{"compound": "bare Pd(111)", "system": "surface Pd atom (bonded to H and 9 Pd, and to Si of the adsorbate; 0.1 Å above the adsorbate-free surface's top heavy atom) beside reacted SiH2Cl2 (split into Cl2Si (on Pd) and 2 × H (on Pd)), coverage 0.95 per nm²", "method": "r2SCAN ΔSCF on r2SCAN+rVV10 geometries", "remark": "its lab check passed, but had no case like this; other products may be lower", "BE(Pd 3d5/2) relative to the Fermi edge with single-line experimental calibration [eV]": 336.11, "Pd 3d5/2 relative binding energy (substrate line set to zero) [eV]": 1.03, "initial-state part of BE(Pd 3d5/2) − BE(substrate Pd 3d5/2) [eV]": 0.40, "relaxation contribution to the Pd 3d5/2 chemical shift with respect to the substrate peak [eV]": 0.63}